silicon diselenide (space group P-3m1) by SCAN0 -> theoretical smallest valence-to-conduction band gap at the same k-point 2.685 eV